Calculated properties

[transition-state theory on ωB97M-V//r2SCAN+rVV10] hexagonal La₂O₃(0001) surface with a hydroxyl density of 10.0 OH/nm², reaction Ru(tmm)(CO)3 → Ru(tmm)(CO)2* + CO (Ru(tmm)(CO)3 = tricarbonyl(trimethylenemethane)ruthenium) at a full inhibitor layer of aniline (bound by aniline + OH* → C6H6N* + H2O; 3.3 per nm²), at a gas pressure of 10 Pa, in a 1.20 nm² simulation cell (remark: not checked against measurements; from a constrained structure, not a true saddle; the final products' energy is unknown; the slab has a lower form; the surface has many forms, and lower ones may exist; with estimated vibrations): log10 of the net rate per site in s⁻¹, ignoring competing reactions (150 °C) = -38.0, log10 of the net rate per site in s⁻¹, ignoring competing reactions (250 °C) = -31.0, log10 of the net rate per site in s⁻¹, ignoring competing reactions (350 °C) = -26.2
[r2SCAN+rVV10] bare (110) face of tungsten, reaction WOCl4 → WOCl3* + Cl* at a full inhibitor layer of aniline (bound by aniline → C6H6N* + ½ H2; 2.7 per nm²), less one molecule per cell,, slab cell with a surface area of 1.48 nm² (remark: an unconfirmed saddle): Bader charge of the reacting Cl atom at the transition state = -0.63 e
[r2SCAN+rVV10] bare (111) face of rhodium, MoO2Cl2 adsorbed on a full inhibitor layer of (dimethylamino)trimethylsilane (bound by SiMe3(NMe2) → SiC5H14N* + ½ H2; 2.0 per nm²), slab cell with a surface area of 0.99 nm² (remark: not checked against measurements; r2SCAN+rVV10's magnetism here may be an artefact): molecular adsorption energy (negative if bound) = -2.12 eV
[transition-state theory on rev-vdW-DF2//r2SCAN+rVV10] methylated amorphous SiO2 (a model of SiOCH), with 2.8 Si-CH3 and 1.4 OH per nm², reaction C10H23Si* + H2 → C10H24Si + H* at a full inhibitor layer of (dimethylamino)dimethyl(octyl)silane (bound by SiMe2(nOct)(NMe2) + H* → SiC10H23* + C2H7N; 0.7 per nm²), 1.45 nm² cell, gas at 10 Pa (remark: r2SCAN+rVV10 missed its lab check on layers' densities and losses; crowded by its periodic images; one patch of a glass that a learned potential made; the slab may have a lower form): Arrhenius activation energy of the reaction from the adsorbed state (250 °C) = 2.50 eV, log10 of the rate constant of the reaction from the adsorbed state in s⁻¹ (250 °C) = -13.1, log10 of the reverse rate constant in s⁻¹ (250 °C) = -2.4, log10 of the reaction probability per collision (250 °C) = -26.1
[r2SCAN+rVV10] TiN (100), bare, reaction MoO2Cl2 → MoO2Cl2* (between the inhibitors) at a full inhibitor layer of butanoic acid (bound by nPrCOOH → C4H7O2* + ½ H2; 5.6 per nm²), less one molecule per cell,, slab cell with a surface area of 1.78 nm² (remark: not checked against measurements; the adsorbed precursor is ionized, so this holds only at about one per cell; the top may be a constrained point on the way into the layer): activation barrier (from the adsorbed state) = 0.09 eV
[transition-state theory on optB88-vdW//r2SCAN+rVV10] a-HfO₂ (6.7 OH/nm²), tetrakis(dimethylamido)hafnium adsorbed on a full inhibitor layer of butanoic acid (bound by nPrCOOH + OH* → C4H7O2* + H2O; 5.0 per nm²), at a gas pressure of 10 Pa, in a 1.19 nm² simulation cell (remark: not checked against measurements; one patch of a glass that a learned potential made; with estimated vibrations): log10 of the equilibrium fractional coverage by the intact molecule, ignoring reactions (250 °C) = -6.8
[transition-state theory on r2SCAN+rVV10] a-Si₃N₄ with 4.3 NH₂/nm² and 4.3 NH/nm², Mo(CO)6 adsorbed on a full inhibitor layer of octylphosphonic acid (bound by OctPO3H2 + NH2* → PC8H18O3* + NH3; 4.3 per nm²), slab cell with a surface area of 1.16 nm² (remark: not checked against measurements; one patch of a glass that a learned potential made; the slab has a lower form; with estimated vibrations): Arrhenius activation energy of molecular desorption (250 °C) = 0.38 eV, log10 of the prefactor of molecular desorption in s⁻¹ (250 °C) = 16.4, log10 of the rate constant of molecular desorption in s⁻¹ (150 °C) = 11.9, log10 of the rate constant of molecular desorption in s⁻¹ (250 °C) = 12.8
[transition-state theory on rev-vdW-DF2//r2SCAN+rVV10] bare (0001) face of ruthenium, reaction C2H5S2* → C2H4 + HS* + S* at a full inhibitor layer of 1,2-ethanedithiol (bound by ethanedithiol → C2H5S2* + ½ H2; 3.2 per nm²), slab cell with a surface area of 1.57 nm² (remark: r2SCAN+rVV10 missed its lab check on layers' densities and losses; other bonds change too; the products may lie far above their lowest places; with estimated vibrations): log10 of the reverse rate constant in s⁻¹ (250 °C) = -2.0